Crystal, Space group, Case, Theory, Remark, Result
Al2In3P5, "I-4m2, no. 119", -2% biaxial strain in the (001) plane, r2SCAN, without LO-TO splitting, highest-frequency Γ mode without LO–TO splitting 446 1/cm
Al3As4B, "R3m, no. 160", -, HSE06, -, volume per atom 20.6 Å³/atom
Ta4W, I4/m, -, vdW-DF3-opt1, -, average DOS within approximately ±0.2 eV of the Fermi level 1.086 states/eV per atom
Ba2AsCl, P4/mmm, -, r2SCAN, -, formation energy per atom -1.94 eV atom⁻¹
Rb2S4ScY, "P2/m, no. 10", -, DD-RSH-CAM+SOC, -, theoretical bandgap energy 3.71 eV
W2Ru, Cmmm, -, PET-OMat-S (machine-learned potential), -, formation energy per atom 0.19 eV atom⁻¹
CoRhW2, "Pmm2, no. 25", -, PBEsol, -, "Poisson's ratio from the Hill-averaged bulk and shear moduli 0.301; speed of sound (longitudinal, polycrystalline) 5.582 km/s; transverse elastic wave velocity in the polycrystal 2.980 km/s; Debye temperature (elastic) 414.7 K"
CdMgSTe, "Cm, no. 8", -, HSE06, -, formation energy per atom -0.99 eV atom⁻¹